First-principles data

the reaction Ru(CH3)Cl3* + H* → RuCl3* + CH4* on Ru(0001) by harmonic transition-state theory on RPBE//rev-vdW-DF2 (remark: the saddle is only one stage's, and another may be higher; DFT didn't follow the whole path) -> log10 of the forward rate constant in s⁻¹ (200 °C, per site at unit coverages) 7.9, log10 of the forward rate constant in s⁻¹ (300 °C, per site at unit coverages) 8.9, log10 of the forward rate constant in s⁻¹ (400 °C, per site at unit coverages) 9.6, log10 of the backward rate constant in s⁻¹ (300 °C, per site at unit coverages) 5.9
the gas-phase dissociative ionization e⁻ + ZrCpF3 → ZrCpF2⁺ + F + 2 e⁻ by B2GP-PLYP-D3(BJ)//ωB97X-D3(BJ) (remark: not checked against measurements) -> thermochemical threshold energy at 0 K 13.22 eV
α-quartz SiO₂(0001) with 9.7 OH per nm², all in geminal Si(OH)2 pairs, etch step (*O)2Si(OH)2 + HF(g) + NH3(g) → (*O)SiF(OH)2 + *OH + NH3(g) (HF breaking the Si-O back bond, with NH3 as the proton's relay), 1.44 nm² slab cell by HSE06-D3(BJ)//r²SCAN+rVV10 (remark: r2SCAN+rVV10 missed its lab check on barriers; a lower path may exist) -> activation barrier (from the adsorbed state) 1.50 eV, transition-state energy (relative to the separated reactants) 0.31 eV, reverse barrier (from an intermediate) 0.76 eV
a-InGaZnO (In:Ga:Zn = 4:1:1), O atom (neighbours In at 2.02 Å (which has 4 O), In at 2.06 Å (5 O), In at 2.23 Å (6 O)), quenched structure 1, no defects, broadening of 1 eV, energy axis shifted so the ZnO peak matches experiment by r²SCAN with half a core hole (remark: not checked against measurements; a learned potential made the glass) -> peak cross-section of the O K-edge absorption (1st of 3 peaks) 0.84 Mb, peak cross-section of the O K-edge absorption (2nd of 3 peaks) 0.91 Mb, peak cross-section of the O K-edge absorption (3rd of 3 peaks) 0.45 Mb
gas-phase reaction cyclo[C(CH3)CH2CH2CHCHCH] → cyclo[C(CH3)CHCH2CHCHCH] + H by PBE0-D3(BJ) (remark: not checked against measurements) -> reaction enthalpy at 298 K 299.6 kJ/mol, reaction entropy at 298 K and 1 bar 116 J/(mol K)
beta-silicon nitride (P6₃/m), Hᵢ, total magnetic moment 1 μB for q = 0 and 0 μB for q = -1, metastable configuration at q = 0 by HISS (remark: one charge is never the lowest (negative U); such values missed their lab check) -> vertical emission energy if radiative (electron capture at charge 0) 2.22 eV, vertical photoionization energy (electron release from charge -1) 5.90 eV, vertical emission energy if radiative (hole capture at charge -1) 0.72 eV, vertical photoionization energy (hole release from charge 0) 4.40 eV
Si₂Cl₆(ads) → SiCl₂SiCl₃(ads) + Cl(ads) on Si-terminated IrSi(011) (axes b < a < c) by harmonic transition-state theory on r²SCAN+rVV10//rev-vdW-DF2 (remark: the same calculation in rev-vdW-DF2 missed its lab check on barriers) -> log10 of the forward rate constant in s⁻¹ (200 °C) 4.5, log10 of the forward rate constant in s⁻¹ (300 °C) 5.9, log10 of the forward rate constant in s⁻¹ (400 °C) 6.8, log10 of the backward rate constant in s⁻¹ (300 °C, per site at unit coverages) -12.5, log10 of the reaction probability per collision from the gas (300 °C) -5.7
Si(110):H (one H atop each top-layer Si atom) at an added H coverage of 9.6 per nm², removal of one surface atom as SiH2(g), 1.25 nm² slab cell by RPBE//r²SCAN+rVV10 (remark: not checked against measurements; a rebuilt layer, which a real surface needn't reach; an upper bound) -> removal energy (at the easiest site found, with any ligands taken from the surface) 2.29 eV
elementary step cyclo[CH(SiCl₃)CHCHCHCH]* ⟶ cyclo[CH(SiCl₂)CHCHCHCH]* + Cl* on the Si-terminated (111) facet of TiSi₂ in the C54 structure by r²SCAN+rVV10//rev-vdW-DF2 (remark: not checked against measurements) -> reaction energy (each species adsorbed separately) -0.33 eV
aqueous-phase ligand substitution [Zn(H₂O)₆]²⁺ + H₂P₂O₇²⁻ → [Zn(H₂P₂O₇)(H₂O)₄] + 2 H₂O, ligand, in any protonation state: pyrophosphate by r²SCAN-D4/SMD//B3LYP-D4 with no outer waters (remark: the same calculation in ωB97M-V/SMD missed its lab check; the method's mean absolute error on like measurements is 8.8 log units) -> log10 of the binding constant at 25 °C 12.2
amorphous HfO2 with 6.7 OH per nm², reaction [C6H5S]* + HfCl4 → Cl* + [C6H5S]HfCl3 at a full inhibitor layer of benzenethiol (bound by PhSH + OH* → C6H5S* + H2O; 4.2 per nm²), 1.19 nm² cell, gas at 10 Pa by transition-state theory on r²SCAN+rVV10 (remark: not checked against measurements; in the adsorbed product the ligand only bridges to the surface; one patch of a glass that a learned potential made; other bonds change too; with estimated vibrations) -> log10 of the net rate per site in s⁻¹, ignoring competing reactions (150 °C) -3.8, log10 of the net rate per site in s⁻¹, ignoring competing reactions (250 °C) -3.3, log10 of the net rate per site in s⁻¹, ignoring competing reactions (350 °C) -3.0
zinc-blende SiGe (F-43m), B on Si's site next to a vacancy of Si, an ordered alloy, charge 0, spin 1/2, about Cs symmetry, nucleus: Ge with 3 Si at 2.41 to 2.46 Å, 3.7 Å from the atom with the most spin, mean of 2 alike by r²SCAN on HSE06 geometries (remark: rough, as it's sensitive to the k-mesh; the isotropic part lacks core polarization) -> isotropic ⁷³Ge hyperfine coupling a -37.6 MHz, axial ⁷³Ge hyperfine coupling b (A∥ = a + 2b) -2.86 MHz
O-vacancy defect in a-In-Ga-Zn-O of metal composition In:Ga:Zn = 3:1:1 (atomic), N = 168 atoms, sample 5 by HSE06 (relaxed in HSE06) + transition-state theory with r²SCAN prefactors (remark: a learned potential made the glass; not checked against measurements; corrected for the glass's own relaxation) -> log10 of the defect's diffusivity in cm²/s (at 100 °C, Fermi level at the conduction band minimum, with trapping at charge 0) -13.8, log10 of the defect's diffusivity in cm²/s (at 200 °C, Fermi level at the conduction band minimum, with trapping at charge 0) -11.4, log10 of the defect's diffusivity in cm²/s (at 300 °C, Fermi level at the conduction band minimum, with trapping at charge 0) -9.9, log10 of the defect's diffusivity in cm²/s (at 400 °C, Fermi level at the conduction band minimum, with trapping at charge 0) -8.8
cyclo[CH₂CH₂CH₂CH₂CH₂]* → cyclo[CH₂CH₂CH₂CH₂CH]* + H* on Si-terminated tetragonal MoSi₂(112) by harmonic transition-state theory on optB88-vdW//rev-vdW-DF2 (remark: the same calculation in rev-vdW-DF2 missed its lab check on barriers) -> log10 of the forward rate constant in s⁻¹ (200 °C) -1.3, log10 of the forward rate constant in s⁻¹ (300 °C) 1.0, log10 of the forward rate constant in s⁻¹ (400 °C) 2.6, log10 of the backward rate constant in s⁻¹ (300 °C, per site at unit coverages) -5.4, log10 of the reaction probability per collision from the gas (300 °C) -10.4
single F-for-O substitution in an amorphous oxide with cation composition In:Ga:Zn = 2:1:1, threefold O site in the pristine host, with Ga at 1.87 Å and In at 2.10 and 2.25 Å by hybrid DFT (HSE06) (remark: a learned potential made the glass; not checked against measurements; one site in one model) -> reaction energy of filling the O vacancy (negative if favourable) (from ½F2, charge 0 when empty and +1 when filled, Fermi level at the conduction band minimum) -4.63 eV, reaction energy of filling the O vacancy (negative if favourable) (from ½F2, charge +2 when empty and +1 when filled, Fermi level at the conduction band minimum) -4.36 eV
SrTiO₃ in the perovskite structure with 1 La and 1 Al substituting for Sr and Ti, respectively, per 4 f.u., lowest-energy arrangement identified, (001) epitaxial film, biaxial misfit strain -1%, P2, apc ≤ bpc by PBEsol on r²SCAN+rVV10 geometries (remark: not checked against measurements; for one orientation of the dopants) -> mean Born effective charge of Ti along a 6.38 e, mean Born effective charge of Ti along b 6.67 e, mean Born effective charge of Ti along c 6.32 e, mean Born effective charge of Al along a 3.92 e, mean Born effective charge of Al along b 3.84 e, mean Born effective charge of Al along c 3.96 e